First-principles data

We ran DFT (r2SCAN) on TlFr2F3 (space group Cmcm, #63) and found that its energy separation between the two highest valence bands is 1.08 eV. We ran DFT (r2SCAN) on Zn8Sc3Y (space group P3m1, #156) and found that its Y-4d N(EF) per eV per Y atom is 1.29, its Sc-3d N(EF) per eV per Sc atom is 1.60 and its Zn-3d N(EF) per eV per Zn atom is 0.016.